2H-silver iron oxide | Boltzmann equation in r²SCAN+U | κ<sub>C</sub>/(κ<sub>P</sub> + κ<sub>C</sub>) at T = 300 K (r2SCAN+U phonon BTE) 0.88 % | r2SCAN+U BTE mode-averaged phonon linewidth normalized by frequency at 300 K 1.72 %
zinc-blende CoO (F-43m) | Boltzmann equation in r²SCAN+U+rVV10 | κ<sub>C</sub>/(κ<sub>P</sub> + κ<sub>C</sub>) at T = 300 K (r2SCAN+U phonon BTE) 1.04 % | r2SCAN+U BTE mode-averaged phonon linewidth normalized by frequency at 300 K 0.46 %
Li<sub>3</sub>Ni<sub>5</sub>O<sub>10</sub> (P1, no. 1) | Boltzmann equation in r²SCAN+U | κ<sub>C</sub>/(κ<sub>P</sub> + κ<sub>C</sub>) at T = 300 K (r2SCAN+U phonon BTE) 7.10 % | mean phonon Γ/ω (r2SCAN+U, 300 K) 1.8 %
orthorhombic bismuth manganese trioxide | Boltzmann equation in r²SCAN+U | κ<sub>C</sub>/(κ<sub>P</sub> + κ<sub>C</sub>) at T = 300 K (r2SCAN+U phonon BTE) 35.75 % | mean phonon Γ/ω (r2SCAN+U, 300 K) 5.9 %
Mg<sub>2</sub>Mn<sub>3</sub>O<sub>8</sub> (R-3m, no. 166) | Boltzmann equation in r²SCAN+U | κ<sub>C</sub>/(κ<sub>P</sub> + κ<sub>C</sub>) at T = 300 K (r2SCAN+U phonon BTE) 1.58 % | mean phonon Γ/ω (r2SCAN+U, 300 K) 0.9 %
wolframite-type MnMoO4 (P2/c) | Boltzmann equation in r²SCAN+U | κ<sub>C</sub>/(κ<sub>P</sub> + κ<sub>C</sub>) at T = 300 K (r2SCAN+U phonon BTE) 7.67 % | r2SCAN+U BTE mode-averaged phonon linewidth normalized by frequency at 300 K 2.36 %
Sm<sub>2</sub>MnTiO<sub>6</sub> (P2<sub>1</sub>/c, no. 14) | Boltzmann equation in r²SCAN+U | κ<sub>C</sub>/(κ<sub>P</sub> + κ<sub>C</sub>) at T = 300 K (r2SCAN+U phonon BTE) 12.00 % | r2SCAN+U BTE mode-averaged phonon linewidth normalized by frequency at 300 K 3.20 %
SnVO<sub>4</sub> (Cmmm, no. 65) | Boltzmann equation in r²SCAN+U | κ<sub>C</sub>/(κ<sub>P</sub> + κ<sub>C</sub>) at T = 300 K (r2SCAN+U phonon BTE) 1.94 % | mean phonon Γ/ω (r2SCAN+U, 300 K) 1.7 %
Ca<sub>3</sub>Fe<sub>2</sub>Hf<sub>2</sub>SiO<sub>12</sub> (I4<sub>1</sub>/acd, no. 142) | Boltzmann equation in r²SCAN+U | κ<sub>C</sub>/(κ<sub>P</sub> + κ<sub>C</sub>) at T = 300 K (r2SCAN+U phonon BTE) 18.23 % | r2SCAN+U BTE mode-averaged phonon linewidth normalized by frequency at 300 K 1.73 %
PtVO4 (I41md) | Boltzmann equation in r²SCAN+U | κ<sub>C</sub>/(κ<sub>P</sub> + κ<sub>C</sub>) at T = 300 K (r2SCAN+U phonon BTE) 2.00 % | r2SCAN+U BTE mode-averaged phonon linewidth normalized by frequency at 300 K 1.00 %
TiV<sub>2</sub>O<sub>4</sub> (Fd-3m, no. 227) | Boltzmann equation in r²SCAN+U | κ<sub>C</sub>/(κ<sub>P</sub> + κ<sub>C</sub>) at T = 300 K (r2SCAN+U phonon BTE) 2.00 % | mean phonon Γ/ω (r2SCAN+U, 300 K) 0.7 %
Ni2GeO4 (Fd-3m) | Boltzmann equation in r²SCAN+U | κ<sub>C</sub>/(κ<sub>P</sub> + κ<sub>C</sub>) at T = 300 K (r2SCAN+U phonon BTE) 1.48 % | mean phonon Γ/ω (r2SCAN+U, 300 K) 0.9 %
BaHo<sub>2</sub>NiO<sub>5</sub> (Immm, no. 71) | Boltzmann equation in r²SCAN+U | κ<sub>C</sub>/(κ<sub>P</sub> + κ<sub>C</sub>) at T = 300 K (r2SCAN+U phonon BTE) 12.80 % | r2SCAN+U BTE mode-averaged phonon linewidth normalized by frequency at 300 K 4.47 %
GdCu<sub>6</sub>O<sub>8</sub>Cl (Fm-3m, no. 225) | Boltzmann equation in r²SCAN+U | κ<sub>C</sub>/(κ<sub>P</sub> + κ<sub>C</sub>) at T = 300 K (r2SCAN+U phonon BTE) 3.18 % | mean phonon Γ/ω (r2SCAN+U, 300 K) 2.6 %
Mn3WO6 (R-3) | Boltzmann equation in r²SCAN+U | κ<sub>C</sub>/(κ<sub>P</sub> + κ<sub>C</sub>) at T = 300 K (r2SCAN+U phonon BTE) 32.72 % | r2SCAN+U BTE mode-averaged phonon linewidth normalized by frequency at 300 K 6.02 %
Li2NiO2 (P-3m1) | Boltzmann equation in r²SCAN+U | κ<sub>C</sub>/(κ<sub>P</sub> + κ<sub>C</sub>) at T = 300 K (r2SCAN+U phonon BTE) 3.00 % | r2SCAN+U BTE mode-averaged phonon linewidth normalized by frequency at 300 K 1.90 %
LiMn<sub>16</sub>O<sub>32</sub> (Pm, no. 6) | Boltzmann equation in r²SCAN+U | κ<sub>C</sub>/(κ<sub>P</sub> + κ<sub>C</sub>) at T = 300 K (r2SCAN+U phonon BTE) 6.00 % | mean phonon Γ/ω (r2SCAN+U, 300 K) 1.3 %
SrMgFe(PO<sub>4</sub>)<sub>2</sub> (P-1, no. 2) | Boltzmann equation in r²SCAN+U | κ<sub>C</sub>/(κ<sub>P</sub> + κ<sub>C</sub>) at T = 300 K (r2SCAN+U phonon BTE) 38.38 % | r2SCAN+U BTE mode-averaged phonon linewidth normalized by frequency at 300 K 5.99 %
inverse spinel nickel gallium oxide (Imma, no. 74) | Boltzmann equation in r²SCAN+U | κ<sub>C</sub>/(κ<sub>P</sub> + κ<sub>C</sub>) at T = 300 K (r2SCAN+U phonon BTE) 1.24 % | r2SCAN+U BTE mode-averaged phonon linewidth normalized by frequency at 300 K 1.05 %
tetragonal PbTiO3 (P4mm) | Boltzmann equation in r²SCAN+U | κ<sub>C</sub>/(κ<sub>P</sub> + κ<sub>C</sub>) at T = 300 K (r2SCAN+U phonon BTE) 6.24 % | ratio of maximum to minimum directional lattice thermal conductivity at 300 K from the Boltzmann transport equation with r2SCAN+U 1.77 | lattice thermal conductivity along the least conductive direction at 300 K (BTE, r2SCAN+U) 3.78 W/(m K) | r2SCAN+U BTE mode-averaged phonon linewidth normalized by frequency at 300 K 3.42 % | orientation-averaged phonon thermal conductivity at T = 300 K from r²SCAN+U Boltzmann transport calculations 5.71 W/(m K); vs measured: thermal conductivity 2 W/(m K) (single crystal)
ErCrTeO6 (P-31c) | Boltzmann equation in r²SCAN+U | κ<sub>C</sub>/(κ<sub>P</sub> + κ<sub>C</sub>) at T = 300 K (r2SCAN+U phonon BTE) 2.38 % | r2SCAN+U BTE mode-averaged phonon linewidth normalized by frequency at 300 K 0.75 %
NiTi<sub>2</sub>O<sub>5</sub> (Cmcm, no. 63) | Boltzmann equation in r²SCAN+U | κ<sub>C</sub>/(κ<sub>P</sub> + κ<sub>C</sub>) at T = 300 K (r2SCAN+U phonon BTE) 7.56 % | r2SCAN+U BTE mode-averaged phonon linewidth normalized by frequency at 300 K 3.04 %
AlMoO<sub>4</sub> (Cmmm, no. 65) | Boltzmann equation in r²SCAN+U | κ<sub>C</sub>/(κ<sub>P</sub> + κ<sub>C</sub>) at T = 300 K (r2SCAN+U phonon BTE) 1.92 % | r2SCAN+U BTE mode-averaged phonon linewidth normalized by frequency at 300 K 1.57 %
Li<sub>5</sub>Cu<sub>6</sub>(P<sub>2</sub>O<sub>7</sub>)<sub>4</sub> (P-1, no. 2) | Boltzmann equation in r²SCAN+U | κ<sub>C</sub>/(κ<sub>P</sub> + κ<sub>C</sub>) at T = 300 K (r2SCAN+U phonon BTE) 41.17 % | r2SCAN+U BTE mode-averaged phonon linewidth normalized by frequency at 300 K 4.89 %
γ-copper divanadate | Boltzmann equation in r²SCAN+U | κ<sub>C</sub>/(κ<sub>P</sub> + κ<sub>C</sub>) at T = 300 K (r2SCAN+U phonon BTE) 20.69 % | r2SCAN+U BTE mode-averaged phonon linewidth normalized by frequency at 300 K 3.27 %
HfVCl<sub>6</sub> (P-31c, no. 163) | Boltzmann equation in r²SCAN+U+rVV10 | κ<sub>C</sub>/(κ<sub>P</sub> + κ<sub>C</sub>) at T = 300 K (r2SCAN+U phonon BTE) 5.00 % | frequency-normalised mean phonon broadening at 300 K in r2SCAN+U with van der Waals interactions 1.6 %
alpha-Cu3V2O8 (P-1) | Boltzmann equation in r²SCAN+U | κ<sub>C</sub>/(κ<sub>P</sub> + κ<sub>C</sub>) at T = 300 K (r2SCAN+U phonon BTE) 16.00 % | r2SCAN+U BTE mode-averaged phonon linewidth normalized by frequency at 300 K 4.10 %
SrFe<sub>2</sub>(SeO<sub>3</sub>)<sub>4</sub> (P2/m, no. 10) | Boltzmann equation in r²SCAN+U | κ<sub>C</sub>/(κ<sub>P</sub> + κ<sub>C</sub>) at T = 300 K (r2SCAN+U phonon BTE) 9.72 % | r2SCAN+U BTE mode-averaged phonon linewidth normalized by frequency at 300 K 2.44 %
rock-salt manganous oxide (Fm-3m, no. 225) | Boltzmann equation in r²SCAN+U | κ<sub>C</sub>/(κ<sub>P</sub> + κ<sub>C</sub>) at T = 300 K (r2SCAN+U phonon BTE) 2.17 % | r2SCAN+U BTE mode-averaged phonon linewidth normalized by frequency at 300 K 4.23 %
cubic nickelous oxide | Boltzmann equation in r²SCAN+U | κ<sub>C</sub>/(κ<sub>P</sub> + κ<sub>C</sub>) at T = 300 K (r2SCAN+U phonon BTE) 0.35 % | mean phonon Γ/ω (r2SCAN+U, 300 K) 1.3 %